the reaction MoO2(acac)2* + H* → MoO2(acac)* + Hacac* on Mo(321) precovered with 7.8 H per nm², 1.67 nm² cell, Hacac: acetylacetone (enol), acac: acetylacetonate; optB88-vdW//rev-vdW-DF2 (remark: the same calculation in rev-vdW-DF2 missed its lab check on clean surfaces' barriers; the barrier may be far too high, as the path may not begin at the reactant's lowest pose; the clean surface was searched harder than the layer; DFT didn't follow the whole path; the clean surface's cell may differ in width; the clean surface's value is doubtful; it binds differently on the clean surface); difference in gas-referenced transition-state energy between the covered and clean surfaces (covered − clean) 0.56 eV
bare Pt(111), ordered monolayer of the amine C4H11N (R-NH2 → RNH2*, R = butyl), 4.28 molecules per nm², 2 per cell; rev-vdW-DF2 (remark: this kind of calculation missed its lab check; such tilts were far too large); average cant angle of the tails, measured from the surface normal 37.5 degrees
adsorbed SiH3(NiPr2) on rutile SnO2(110) after fluorination to 4.7 terminal plus 4.7 bridging F per nm², coverage 0.78 per nm², reacted: its Si on 2 F, rearranged, and in the adsorbate 1 Si-H bond opened and 1 N-H bond formed; r²SCAN+rVV10 (remark: not checked against measurements; electrons probably enter the slab's conduction band, so it's sensitive to the cell and method; depends on the slab's thickness; other products may be lower); reactive adsorption energy relative to the gas-phase molecule (negative = exothermic) -3.07 eV
ZrB2 [P6/mmm, hexagonal], rhenium impurity atoms dissolved, rich limits set by the pure elements or spontaneous vacancies, ignoring other compounds; optB86b-vdW on r²SCAN geometries (remark: not checked against measurements; may not be converged with the cell's size; this route is in doubt); equilibrium interstitial diffusion activation energy Q in the Zr-rich limit, measured from its lowest-energy site 9.67 eV; equilibrium interstitial diffusion activation energy Q in the B-rich limit, measured from its lowest-energy site 12.83 eV
wurtzite AlN [P63mc], vacancy of Al next to a vacancy of N, net spin 1 μB at charge -1 and 0 μB at charge -2; r2SCAN; mass-weighted lattice relaxation ΔQ between the -1 and -2 charge states 2.12 amu^½ Å; max. atomic displacement, -1/-2 0.28 Å
polar orthorhombic (Pca21) HfO2 with Ce on 12.5% of the cation sites, (001) film at +2% biaxial strain, one quasi-random Hf28Ce4O64 cell, uniform polarization reversal through the tetragonal structure; r²SCAN+rVV10 (remark: the tetragonal structure is distorted); mean distance moved by the anions relative to the cations 0.500 Å; path-averaged Z* per anion -1.84 e
hydroxylated wurtzite ZnO(0001), with 5.6 bridging OH per nm², ordered monolayer of the silanetriol C10H7F17O3Si (O-H* + R-Si(OH)3 → O-Si(OH)2R* + H2O, R = 1H,1H,2H,2H-perfluorodecyl), 3.7 molecules per nm², 2 per cell; rev-vdW-DF2 (remark: this kind of calculation missed its lab check; the polar slab has an unscreened field; such changes were mostly too negative; the silanes aren't cross-linked; protons moved, so the layer isn't quite the equation's product; includes a rearrangement of the surface); WF shift vs. uncoated substrate (flat-band vacuum-level step) 4.13 eV
reaction SiH4* + Br* → SiH3* + HBr* on Si-terminated Mo3Si(110) precovered with 7.4 Br per nm², 1.35 nm² cell; rev-vdW-DF2 (remark: this method missed its lab check on clean surfaces' barriers; the barrier may be too high, as the path starts above the reactants' lowest state; the layer rearranges into a higher form than its reference, and a lower one may exist; only an estimate, as no saddle converged; it binds differently on the clean surface); difference in gas-referenced transition-state energy between the covered and clean surfaces (covered − clean) 4.12 eV
otherwise clean Si0.5Ge0.5(001)-(2×1) strained to the Si lattice constant (−2.0%), reaction BCl2* → BCl* + Cl* (decomposition of an adsorbed fragment; the group's Cl moves to a surface Si atom that is two bonds from its site, and its B atom bonds to a surface Ge atom that is two bonds from its site) at the two atoms of one dimer (Si-BCl2 and Si-Cl), 2.36 nm² cell; rev-vdW-DF2//r²SCAN+rVV10 (remark: r2SCAN+rVV10 missed its lab check on barriers; a state with two lone dangling bonds may have a lower, spin-polarized form; may be too high, as neighbouring dimers tilt alike at a saddle; one random arrangement of the alloy; the saddle covers only part of the step); forward activation energy 0.69 eV; reverse barrier height Eb,rev 0.17 eV
β-Si3N4(0001) slab with 6.0 NH2 and 6.0 NH surface sites per nm², reaction N-Ta(NMe2)4* + N2H4 → N-Ta(NMe2)3(NHNH2)* + HNMe2 (co-reactant's ligand exchange; following N-H* + Ta(NMe2)5 → N-Ta(NMe2)4* + HNMe2; the grafted Ta is bonded to one NH of the surface), 1.50 nm² cell; r²SCAN+rVV10 (remark: this method missed its lab check on barriers; a higher saddle may lie on the way); forward barrier from the adsorbed state 1.24 eV; energy of the activated complex with the isolated reactants taken as zero 0.65 eV; reverse barrier from the adsorbed products 0.45 eV; overall ΔE‡ including the desorption step (greatest rise from any state to any that follows it) 1.24 eV
an extra Pt atom in organosilicate glass (SiCOH) with CH2 as a quarter of its bridges, charge 0, mean over cells; r2SCAN (remark: not checked against measurements; the glass is a bond-switching model; a lower path may be missing); barrier to diffuse 10 Å from its lowest-energy site 2.19 eV
amorphous In-Zn-O with In:Zn = 1:2, O atom (bonded to 2 In and 2 Zn; 3.64 Å from the defect) at interstitial H (charge -1; as a hydroxyl; nearest metals Zn at 2.2 Å, Zn at 2.2 Å, Zn at 2.6 Å, In at 2.7 Å and In at 2.9 Å); r2SCAN (remark: not checked against measurements; a learned potential made the glass; it may ionize in a larger cell; metals trap two of the electrons, and in HSE06 such forms are almost never as stable as charge +1; without the cell's charged background, about 0.2 eV higher per unit of positive charge; with the core hole its sign may differ); initial-state chemical shift of the O 1s binding energy from its mean in the defect-free film -0.01 eV; O 1s binding energy shift in the initial-state approximation, relative to the same atom without the defect -0.02 eV
N on O's site near the interface of Al2O3 on Al0.25Ga0.75N(0001), 4.5 Å into the amorphous Al2O3 from interface 2, the N face, (000-1), of Al0.25Ga0.75N against Al2O3, at a site bonded to 3 Al, Fermi level at the VBM of Al0.25Ga0.75N, against N2 molecules and O2 molecules; HSE06 (remark: one site in one model; not checked against measurements); ΔHf (q = +1) 3.90 eV; ΔHf (q = 0) 5.09 eV; ΔHf (q = -1) 6.98 eV
a-InGaZnO (In:Ga:Zn = 4:1:1), O atom (bonded to 3 In; 3.47 Å from the defect) at interstitial H (charge +1; as a hydroxyl; nearest metals Zn at 2.5 Å, In at 2.6 Å, In at 2.6 Å, In at 3.3 Å and Zn at 3.4 Å); HSE06 on r²SCAN geometries (remark: such values missed their lab check; a learned potential made the glass); C_Q (e²qQ/h) of ¹⁷O 5.62 MHz
pristine Ti(0001) surface, reaction H2O → OH* + H* (dissociative adsorption), 1.19 nm² cell; transition-state theory on r²SCAN+rVV10 (remark: this method missed its lab check on barriers; r2SCAN+rVV10's magnetism here may be an artefact); log10 of the surface reaction rate constant in s⁻¹, starting from the adsorbed state, at 100 °C 11.2; log10 of the surface reaction rate constant in s⁻¹, starting from the adsorbed state, at 200 °C 11.3; log10 of the surface reaction rate constant in s⁻¹, starting from the adsorbed state, at 300 °C 11.4; log10 of the surface reaction rate constant in s⁻¹, starting from the adsorbed state, at 400 °C 11.5
hydroxylated m-HfO2(-111) with 2.3 terminal and 2.3 bridging OH per nm², reaction O-H* + PCl3 → O-PCl2* + HCl (first ligand exchange), 1.31 nm² cell; RPBE//r²SCAN+rVV10 (remark: r2SCAN+rVV10 missed its lab check on barriers; the barrier may be largely the molecule's release from another site; the saddle covers only part of the step); forward barrier from the adsorbed state 0.73 eV; energy of the activated complex with the isolated reactants taken as zero 1.07 eV; overall ΔE‡ including the desorption step (greatest rise from any state to any that follows it) 1.07 eV
gas-phase dissociative ionization e⁻ + SiH2(NMe2)2 → SiH2(NMe2) + NMe2⁺ (rearranged) + 2 e⁻; ωB97M-V//ωB97X-D3(BJ) (remark: not checked against measurements); thermochemical threshold at 0 K 9.75 eV
a 3-atom Ta cluster on bare rutile TiO2(110); r²SCAN+rVV10 (remark: depends on the slab's thickness; this method missed its lab check; reactions weren't searched for, so a lower one may exist); energy of the configuration with broken surface bonds relative to the lowest-energy intact one -1.72 eV
isolated Sb adatom on Pd(100); PBEsol (remark: not checked against measurements); E_ads (vs. isolated atom, negative = bound) -5.701 eV
(101) surface of α-cristobalite SiO2 with OCH3 at a coverage of 4.9 nm⁻², surface C atom (bonded to 2 H and O, and to O of the adsorbate; 0.1 Å below the adsorbate-free surface's top heavy atom) beside reacted O2 (turned into HO2 (with H from the slab, on C)), coverage 0.61 per nm²; PBEsol ΔSCF on r²SCAN+rVV10 geometries (remark: its lab check passed, but had no case like this; other products may be lower); C 1s BE (vs. E_vac of the adsorbate-free surface, one-point calibration to experiment) 292.65 eV
near-interface Zn_Hf in an a-HfO2/a-InGa3Zn2O8 stack, 0.9 Å into the amorphous HfO2 from interface 2, at a site bonded to 6 O; HSE06 (remark: one site in one model; a metastable level; includes a wider rearrangement of the stack; involves a charge at which the stack's own anions bond to each other; not converged with the cell's size; this method missed its lab check; includes rebonding); ε_vert(+1→+2) − E_VBM(a-InGa3Zn2O8) 0.03 eV; E_rel (q: +1 → +2, after the vertical transition) 1.07 eV; 1D configuration coordinate offset ΔQ, charge states +2/+1 13.5 amu^½ Å
zinc-blende CdTe [F-43m, cubic], Sb incorporated on the Cd sublattice, net spin 1 μB at charge +2 and 0 μB at charge +1; DD-r²SCAN; (+1/+2) defect level above the top of the valence band 0.18 eV; (+1/+2) defect level below the bottom of the conduction band 1.62 eV
gas-phase ligand exchange Ni(acac)2 + AlI3 → Ni(acac)I + Al(acac)I2, acac: acetylacetonate; ωB97X-D3(BJ) (remark: a ground state's spin is unsure); reacting Ni-O bond length in reactant 1 1.93 Å; BO_Mayer(Ni–O) of the reacting bond in reactant 1 1.03; first reactant's Hirshfeld charge on nickel 0.42 e
wurtzite BeO [P63mc], interstitial B, in the lowest form on its migration path; PBEsol (remark: depends on the cell's size; not checked against measurements); algebraically smallest eigenvalue of Pij, the elastic dipole tensor, in the +3 charge state with EF at the valence-band edge (positive if the crystal expands) 0.3 eV; intermediate principal value of the elastic dipole tensor (positive = expansive) for charge state +3, Fermi level at the VBM 3.5 eV; maximum eigenvalue of the elastic dipole tensor Pij for q = +3 and EF = E_VBM (positive = expansive) 22.1 eV
reaction SiH3N(CH3)2* → N(CH3)2* + SiH3* on Si-terminated CoSi2(111) precovered with 3.6 N(CH3)2 per nm², 1.12 nm² cell; optB88-vdW//rev-vdW-DF2 (remark: the same calculation in rev-vdW-DF2 missed its lab check on clean surfaces' barriers; the barrier may be too high, as the path starts above the reactants' lowest state; the layer rearranges into a higher form than its reference, and a lower one may exist; the path may rise further; a lower path may have been missed; only an estimate, as no saddle converged); ETS − EIS, with the adsorbed reactant as initial state 1.71 eV; transition-state energy referenced to the vapor-phase reactant 1.11 eV
dangling bond on a Ga atom back-bonded to two As and one O, near the interface between Al2O3 and In0.5Ga0.5As(001) terminated by cations, 0.5 Å into the In0.5Ga0.5As from interface 1, the upper cation-terminated (001) face of In0.5Ga0.5As against Al2O3, total charge 0, reaction: Ga• + HF → Ga-F + H; HISS (remark: one path at one site in one model; the released atom ends up bonded, not free; an end point may not be fully relaxed; more than one step, with one saddle converged; the path dips below its start; the reactants have a lower arrangement; not checked against measurements); ETS − EIS 0.75 eV
reaction Mo(N(CH3)2)4* → Mo(CH3NCH2)(N(CH3)2)3* + H* on Si-terminated tetragonal MoSi2(112) precovered with 6.1 Cl per nm², 1.65 nm² cell; harmonic transition-state theory on optB88-vdW//rev-vdW-DF2 (remark: the same calculation in rev-vdW-DF2 missed its lab check on clean surfaces' barriers; the surface itself rearranges; includes a transfer of charge that depends on the cell, and is probably overstated; the layer rearranges into a higher form than its reference, and a lower one may exist; the search may have missed a lower arrangement of the layer; may include a further rebuilding of the surface; may be too fast, as any rise to the separated fragments isn't counted); log10 of the forward rate coefficient in s⁻¹ at 200 °C -5.7; log10 of the forward rate coefficient in s⁻¹ at 300 °C -3.4; log10 of the forward rate coefficient in s⁻¹ at 400 °C -1.7
gas-phase dissociative ionization e⁻ + PMe2(NEtMe) → PMe2⁺ + NEtMe + 2 e⁻; r²SCAN-D4//ωB97X-D3(BJ) (remark: not checked against measurements); thermochemical threshold at 0 K 10.63 eV
sellaite (MgF2), interstitial Ag, in the growth that favours it most, with chemical potentials relative to the elements of 0 eV for Ag; r²SCAN with HSE06 band edges (remark: a lower state may be missing; an unsure finite-size correction; the guest may have taken a host atom's site; not checked against measurements); ΔEf(q = +2) with the Fermi energy at the VBM -2.99 eV
bare Ta(110) surface, surface Ta atom (bonded to 10 Ta, and to 2 C and 2 O of the adsorbate; level with the adsorbate-free surface's top heavy atom; one of 2 alike) beside the adsorbed product of the step W(CO)5* → W(CO)4* + CO* (earlier: W(CO)6 dissociates at its bond to CO), coverage 0.81 per nm²; PBEsol ΔSCF on r²SCAN+rVV10 geometries (remark: its lab check passed, but had no case like this; the product may have lower forms); Ta 4f7/2 core-level binding energy relative to EF (calibrated against one experimental peak) 22.28 eV; Ta 4f7/2 binding energy shift relative to the substrate peak 0.71 eV
Si-I, substitutional Ag impurity, charge +1, spin 1, about Cs symmetry, nucleus: Si with 3 Si at 2.33 to 2.35 Å and 1 Ag at 2.49 Å, with the most spin; PBEsol on HSE06 geometries (remark: the ground state is unsure); ∫(ρ↑ − ρ↓) dV over the atom's Voronoi cell 0.249 electrons
TaAl3 [I4/mmm], D022 structure, under a constant hydrostatic pressure of 4 GPa, in tension along [001], other stresses relaxed, stress and strain counted from the hydrostatic state; r2SCAN (remark: past the first instability in r2SCAN); d(Ta–Al) of the most stretched bond at tensile strain ε = 32.5% 3.349 Å